Computed values

Cr2MgB2 (I4/mmm, no. 139), spin polarisation off by r2SCAN meta-GGA => density 4.82 g/cm³, cohesive energy 4.15 eV/atom, states at Fermi level 0.451 per eV per atom
VMgO3 (Pnma, no. 62) by r2SCAN+U => shear modulus 115 GPa, Young's modulus 290 GPa
Th2LaSi6(118) surface (I41/amd, no. 141) by r2SCAN meta-GGA => surface energy 0.90 J/m2
Cu3BiO6 (Cmmm, no. 65) by r2SCAN meta-GGA => formation energy -0.72 eV/atom
D022 Al3Ta(112) surface (I4/mmm, no. 139) by r2SCAN meta-GGA => work function 4.37 eV; vs observed: Al3Ta (phase not stated): work function = 3 eV (1500 K, approximate)
Fe3Co7 (C2/m), (310) surface by r2SCAN meta-GGA => surface energy 2.69 J/m2
Ba2SrP2O8 (R-3m, no. 166) by r2SCAN meta-GGA => bulk modulus 83 GPa
alpha-cristobalite GaPO4 by r2SCAN meta-GGA => density 3.27 g/cm³, energy above competing phases 8 meV/atom, cohesive energy 5.24 eV/atom; vs observed: density = 3.26 g/cm³ (orthorhombic (pseudotetragonal), metastable modification, X-ray density)